Calculated properties

Task: estimate the SOGGA result for ZrAgGe2 (P4/nmm).
Answer: average DOS within approximately ±0.4 eV of the Fermi level 0.410 states/eV per atom

Q: What does r2SCAN+rVV10 give for the Sr_Ca defect in CaMnF6 (P312) (1 in 6)?
A: The net spin magnetisation per cell is 18 Bohr magnetons and the maximum spin magnetic moment on a single atom is 2.560 Bohr magnetons.

Task: estimate the OFR2 result for HfTa2MoC3 (R3m).
Answer: average DOS within approximately ±0.2 eV of the Fermi level 0.201 states/eV per atom

Task: estimate the HSE result for the neutral Va_S defect in a sheet of Hf3S2SeTe3 (36-atom cell) (remark: doubtful: the k-mesh, or the interpolation on it, may be too coarse).
Answer: electron affinity (EA) 4.36 eV

Q: What does r2SCAN+D4 give for the (110) surface plane of Rb2TeO2F4 (C2/m) (20.7 Å film)?
A: The surface energy σ is 0.27 J/m2.

Q: What does r²SCAN give for the (110) surface of Au5Ga2Ge2 (C2/m) (10.5 Å film)?
A: The surface energy σ is 0.60 J/m2.

Task: estimate the HSE result for Cd5Zn5S8Se2 (Cm).
Answer: calculated largest energy gap near the Fermi level 2.194 eV and calculated HOMO-LUMO energy gap ΔEHL 2.194 eV

Task: estimate the HSE result for the (110) surface plane of YAgS2 (C2/m) (11.5 Å film).
Answer: E_vac − E_VBM 6.02 eV

Task: estimate the r²SCAN result for a neutral Zn vacancy in Fr4ZnP2 (R-3m) (28-atom cell).
Answer: net spin magnetisation per cell 2 Bohr magnetons

Task: estimate the r²SCAN result for the (100) surface plane of Ag2CuIn4 (C2/m) (11.9 Å film).
Answer: mean nearest-neighbour (NN) spacing 2.675 Å, slab thickness d between the centres of the outermost atoms 10.54 Å and smallest interatomic separation 2.614 Å

Q: What does vdW-DF-cx give for the (0001) surface plane of Pd3Ag (P63/mmc) (6.9 Å film)?
A: The calculated bandgap energy is 0.00 eV.

Q: What does MEAM (force field) give for Pt3Al2 (P63/mmc)?
A: The atomic volume is 16.4 Å3/atom.